First-principles data

According to r²SCAN, La8Al2Ge (C2/m) has an electronic density of states near the Fermi level (within about 0.4 eV) of 0.988 states/eV per atom.
According to HSE, a neutral nickel antisite on the tin site (Ni_Sn) in cubic ScPtNiSn (F-43m, #216) (32-atom cell) has an electronic density of states near the Fermi level (within about 0.4 eV) of 0.418 states/eV per atom.
At the BEEF-vdW level, tetragonal Pd7InBi2Te2 (I4/mmm, #139) shows an electronic density of states near the Fermi level (within about 0.4 eV) of 0.419 states/eV per atom.
According to r²SCAN, a neutral selenium monovacancy (V_Se) in tetragonal Pd8Zn2Se (P4/mmm, #123) (44-atom cell) has an electronic density of states near the Fermi level (within about 0.4 eV) of 0.729 states/eV per atom.
At the HSE level, Si substituting for C in Cr23C6 (Fm-3m) (1 in 6) shows an electronic density of states near the Fermi level (within about 0.4 eV) of 0.532 states/eV per atom.
According to HSE, tetragonal Ti3NbNi4 (I4mm, #107) has an electronic density of states near the Fermi level (within about 0.4 eV) of 0.541 states/eV per atom and an E_mix (ref. TiNi and NbNi, both P4/nmm) of -29.47 meV/atom.
According to HSE, Sr2Au4ZnGe3 (P-4m2) has an electronic density of states near the Fermi level (within about 0.4 eV) of 0.344 states/eV per atom.
According to BEEF-vdW, a substitutional cadmium impurity at the gold site (Cd_Au) in tetragonal Pd2Au (I4/mmm, #139) (1 in 9) has an electronic density of states near the Fermi level (within about 0.4 eV) of 1.133 states/eV per atom.
According to r²SCAN-L, a neutral niobium monovacancy (v_Nb) (site 1 of 3) in trigonal NbVC (P3m1, #156) (36-atom cell) has an electronic density of states near the Fermi level (within about 0.4 eV) of 0.627 states/eV per atom.
According to HISS, a neutral Al vacancy (12-fold site) in TaNbCo3Al3 (P4mm) (32-atom cell) has an electronic density of states near the Fermi level (within about 0.4 eV) of 0.364 states/eV per atom, a degree of spin polarisation around EF of 5.66 %, a total magnetic moment per cell of 20.97 Bohr magnetons and a highest spin magnetic moment among all atomic sites of 2.215 Bohr magnetons.
According to GGA-PBEsol, a substitutional iron impurity at the cobalt site (Fe_Co) (site 1 of 3) in rhombohedral Co3Pt3Cu (R3m, #160) (8.33% Fe) has an electronic density of states near the Fermi level (within about 0.4 eV) of 1.045 states/eV per atom, a degree of spin polarisation around EF of -58.39 %, a total magnetic moment per cell of 25.66 Bohr magnetons and a highest spin magnetic moment among all atomic sites of 2.926 Bohr magnetons.
According to r²SCAN, ScMnFeB2 (I-4m2) has an electronic density of states near the Fermi level (within about 0.4 eV) of 0.468 states/eV per atom, a degree of spin polarisation around EF of 2.30 % and a highest spin magnetic moment among all atomic sites of 2.112 Bohr magnetons.
At the HSE level, Re substituting for Al in V3Al (Pm-3n) (12.5% Re) shows an electronic density of states near the Fermi level (within about 0.4 eV) of 0.981 states/eV per atom.
According to MS-B86bl, a neutral bismuth antisite on the tin site (Bi_Sn) in hexagonal Hf4SnC2Bi (P-6m2, #187) (32-atom cell) has an electronic density of states near the Fermi level (within about 0.4 eV) of 0.401 states/eV per atom.
At the r²SCAN+SOC level, rhombohedral PtPd3In4 (R3, #146) shows an electronic density of states near the Fermi level (within about 0.4 eV) of 0.285 states/eV per atom.
According to HSE03, a substitutional tin impurity at the aluminum site (Sn_Al) in rhombohedral Ca2MgAl3 (R-3m, #166) (1 in 24) has an electronic density of states near the Fermi level (within about 0.4 eV) of 0.477 states/eV per atom.